{"compound": "alpha-copper(II) orthovanadate", "system": "Cl(O) (site 2 of 4), 1 in every 16 substituted", "method": "DFT-PBEsol", "average distance from the dopant site to its 3 nearest neighbors [Å]": 2.338, "relative change in mean atomic volume [%]": 30.04}
{"compound": "rutile nickelous fluoride", "space_group": "P4₂/mnm, #136", "system": "O(F), 1 in every 16 substituted", "method": "DFT-r2SCAN", "remark": "doubtful: the run may have ended in a false, metastable or unconverged electronic or spin state", "average distance from the dopant site to its 3 nearest neighbors [Å]": 1.870}
{"compound": "In5Ga3Se6S2", "space_group": "P3m1", "system": "Br substituting for Se (site 2 of 6), 16.7% Br", "method": "r2SCAN+D3(BJ)", "average distance from the dopant site to its 3 nearest neighbors [Å]": 2.786, "relative change in mean atomic volume [%]": -0.140}
{"compound": "IrGaO₄", "space_group": "I4₁md, #109", "system": "C(O) (next to 2 Ga and 1 Ir), 3.12% C-doped", "method": "DFT-r2SCAN", "remark": "doubtful: the result may have an error that comes from the set-up or the analysis", "average distance from the dopant site to its 3 nearest neighbors [Å]": 2.075}